Simulation summary

[HSE] Al3 As1 Ga1 N3 [Cm]: mixing enthalpy with respect to Cm Ga4N3As and Cm Al4N3As = -28.89 meV per atom